Calculated properties

* L11-ordered CuAu, Pt_Au defect, 1/16 substitution: MACE-MPA-0 (machine-learned potential) substitution energy E_sub -0.31 eV
* SrAg4Zn [P-6m2], Pd substituting for Ag (8-fold site), 1 in 24: HSE06 substitution energy E_sub -0.84 eV
* AlGa2Sb3 [Pmm2, No. 25], Sn_Ga defect (site 2 of 3), 1/8 substitution: r2SCAN+D3(BJ)-ATM (remark: doubtful) substitution energy E_sub 1.12 eV
* baddeleyite-type TiO2, Na_Ti defect, 1/8 substitution: GGA-PBEsol (remark: doubtful: the cell isn't fully relaxed) substitution energy E_sub 10.20 eV
* SnTaS3Se [P3m1, No. 156], P_S defect (site 2 of 3), 1/12 substitution: r2SCAN+D3(BJ)-ATM (remark: doubtful) substitution energy E_sub 2.04 eV
* Hf3Si2 [P4/mbm, No. 127], Ni_Hf defect (4-fold site), 1/18 substitution: MACE-MPA-0 (machine-learned potential) substitution energy E_sub 1.13 eV
* Ta2Zn3O8 [C2/c, No. 15], Pd_Ta defect, 1/4 substitution: r2SCAN+rVV10 (remark: doubtful: it includes the strain energy of another functional's geometry) substitution energy E_sub 10.80 eV
* MgSc2CSn [P2/m, No. 10], Cd_Mg defect, 1/6 substitution: HSE06 substitution energy E_sub 1.21 eV
* AuZr2Ge2 [P4/mbm, No. 127], Sc_Zr defect, 1/12 substitution: GGA-PBEsol substitution energy E_sub -0.38 eV
* Al2Ga3P3Sb2 [Cm, No. 8], Ge_P defect (site 2 of 2), 1/9 substitution: r²SCAN (remark: doubtful) substitution energy E_sub 1.55 eV
* CsRbNa2S2 [P4mm], Pb substituting for Na, 1 in 8: mBEEF (remark: doubtful: it includes the strain energy of another functional's geometry) substitution energy E_sub 3.13 eV
* SnGe4SSe4 [R3m], Al substituting for Sn, 1 in 4: MACE-MPA-0 (machine-learned potential) substitution energy E_sub -0.37 eV
* LiRaAgAs2 [I-4m2], S substituting for As, 1 in 10: PET-MAD-S 1.6 (machine-learned potential) substitution energy E_sub -1.37 eV
* Mo2Nb2S7Se [P3m1, No. 156], As_S defect (site 1 of 7), 1/21 substitution: r2SCAN+D3(BJ) substitution energy E_sub 2.41 eV
* γ-GaSe, Te_Se defect (site 2 of 2), 1/14 substitution: r2SCAN+rVV10 (remark: doubtful: it includes the strain energy of another functional's geometry) substitution energy E_sub 0.64 eV
* Mo3S2SeTe3 [Cm, No. 8], In_Mo defect (next to 1 S, 2 Se and 3 Te), 1/15 substitution: HSE06 (remark: doubtful: it includes the strain energy of another functional's geometry) substitution energy E_sub 3.89 eV
* BiSb5S2Te7 [P1, No. 1], Ge_Sb defect (site 2 of 5), 1/10 substitution: rev-vdW-DF2 substitution energy E_sub 0.19 eV
* InCuSi2O6 [R3, No. 146], Sb_Si defect (site 1 of 2), 1/8 substitution: HSE06 (remark: doubtful: it includes the strain energy of another functional's geometry) substitution energy E_sub 6.25 eV
* purple plague (Al2Au) [Fm-3m, No. 225], Ag_Au defect, 1/8 substitution: vdW-DF-C09 (remark: doubtful: it includes the strain energy of another functional's geometry) substitution energy E_sub 1.22 eV
* Sc4AsSbBi2 [P2/m, No. 10], Sn_Bi defect (site 1 of 2), 1/8 substitution: SOGGA (remark: doubtful: it includes the strain energy of another functional's geometry) substitution energy E_sub 0.60 eV
* Sr2Ag4GaSn3 [C222], La substituting for Sr, 1 in 6: r2SCAN+SOC (remark: doubtful: it includes the strain energy of another functional's geometry) substitution energy E_sub -0.59 eV
* Ga4InBP6 [P1, No. 1], Cd_Ga defect (site 1 of 4), 1/8 substitution: HSE06 (remark: doubtful: it includes the strain energy of another functional's geometry) substitution energy E_sub 1.61 eV
* SrHfZr2N4 [R3m], Mo substituting for Zr (site 2 of 2), 1 in 8: PET-OMat-S (machine-learned potential) substitution energy E_sub 3.14 eV
* spinel ZnGa2O4 [Fd-3m], As substituting for Ga, 1 in 8: r²SCAN substitution energy E_sub 4.20 eV